First-principles data

We ran DFT (r2SCAN) on diamond (110) with a VRh overlayer and found that its areal energy density of the interface is 3.07 J m⁻².
We ran a dielectric-dependent hybrid + SOC on the CaZr0.5Hf0.5O3/PbSnO3 heterojunction, pseudomorphic on PbSnO3(001) (remark: this method failed a lab check: barrier for electrons) and found that its conduction band offset Ec(PbSnO3) − Ec(CaZr0.5Hf0.5O3) is -2.298 eV.
When Zr (0001) on a Cr2AlC (0001) substrate is calculated with r²SCAN+rVV10, the ideal work of separation is 4.62 J m⁻², the d_min (film–substrate) is 2.59 Å and the work function difference (Zr minus Cr2AlC) is -0.34 eV.
We ran r²SCAN+rVV10 on P6/mmm ScB2(10-11) on P63/mmc Zr2N2S(0001) and found that its d_min (film–substrate) is 1.47 Å and its interfacial dipole shift is -0.43 eV.